{"formula": "Mg7InSn2(100)", "sg": "No. 139", "case": "9.6 Å film", "xc": "DFT-LDA", "computed band gap [eV]": 0.00}
{"formula": "K2IClF2", "sg": "No. 107", "xc": "DFT (PBEsol)", "computed band gap [eV]": 1.34}
{"formula": "Rh4Co", "sg": "I4/m", "case": "(110) surface, 8.3 Å film", "xc": "EV93", "computed band gap [eV]": 0.00}
{"formula": "Zr3Ti3SiAs2", "sg": "No. 189", "xc": "HSE06 hybrid DFT", "computed band gap [eV]": 0.00}
{"formula": "Ti4NiBi2", "sg": "I4/mcm", "xc": "HSE06 hybrid DFT", "computed band gap [eV]": 0.00}
{"formula": "HfTeH2(11-20)", "sg": "No. 160", "case": "10.6 Å film", "xc": "HSE06 hybrid DFT", "computed band gap [eV]": 1.59}
{"formula": "Mg3Zn2CdSe3Te3", "sg": "No. 8", "xc": "HSE06 hybrid DFT", "computed band gap [eV]": 2.23}
{"formula": "SiS2", "sg": "No. 14", "xc": "HSEsol", "computed band gap [eV]": 3.98}
{"formula": "Hf2Zr2NbN5", "sg": "No. 44", "xc": "HSE06 hybrid DFT", "computed band gap [eV]": 0.00}
{"formula": "V2Pt3(110)", "sg": "No. 139", "case": "7.6 Å film", "xc": "r²SCAN+SOC", "computed band gap [eV]": 0.00}
{"formula": "LiCaSb", "sg": "Pnma", "case": "(001) surface, 12.3 Å film", "xc": "DFT (PBEsol)", "computed band gap [eV]": 0.92}
{"formula": "TaRuAu(110)", "sg": "No. 107", "case": "11.7 Å film", "xc": "HSE06 hybrid DFT", "computed band gap [eV]": 0.00}